Within optB88-vdW//rev-vdW-DF2, the elementary step SiH3CH3(ads) → SiH2CH3(ads) + H(ads) on PF3-precovered (2.9 nm⁻²) δ-Ni2Si(100) with Ni termination, indexed in the b < a < c setting (1.05 nm² cell) (remark: not checked against measurements; it may split as it lands; the layer rearranges into a higher form than its reference, and a lower one may exist) is found to have an energy of reaction with all species adsorbed separately of -0.31 eV.